First-principles data

## 2H ε-GaSe, 2D form, 1 layer
PBE+D3(BJ) results
electron affinity: 3.80 eV
experiment: GaSe (phase not stated): electron affinity = 3.35 eV

## CaPbTe2 (R-3m)
PET-OMat-S (machine-learned potential) results
remark: without LO-TO splitting
top optical phonon: 168 cm-1

## Cs2NaCoF6 (R-3m)
PBE+U results
net moment: 0.40 μB/atom

## fcc Pd (001) surface, 9.7 Å film
GGA-PBEsol results
surface energy: 1.92 J/m2
experiment: Pd (fcc, Fm-3m): mean surface energy = 2.1 J/m²

## AlAs3Ga2 (11-20) surface (P3m1), 4.1 Å film
HSE06@PBE results
ionization energy: 5.76 eV

## Co2Fe2Mn (010) surface (Imm2), 6.9 Å film
r²SCAN results
net moment: 2.54 μB/atom

## Al2NP (11-20) surface (P3m1), 6.9 Å film
DFT-LDA results
remark: doubtful: it includes the strain energy of another functional's geometry
surface energy: 0.59 J/m2

## Ge4NbTi (110) surface (F222), 8.6 Å film
GGA-PBEsol results
density of states within about 0.2 eV of the Fermi level: 0.688 states/eV per atom

## LiBiO3 (R-3c), (11-20) surface, 5.4 Å film
DFT-LDA results
ionization energy: 7.30 eV

## S2Se2SnZr (Pm)
MACE-MPA-0+D3(BJ) (machine-learned potential) results
energy of formation: -0.95 eV/atom

## InGa2Al2As5 (Cm), neutral Ga vacancy (site 2 of 2), 30-atom cell
GGA-PBEsol results
remark: doubtful: the moment doesn't fit the electron count, so bands are partly filled on this k-mesh
net spin moment of the cell: 0.556 μB
largest spin moment on one atom: 0.057 μB

## MgS5Zn4 (100) surface (Imm2), 3.8 Å film
r²SCAN+D4 results
electron affinity: 2.97 eV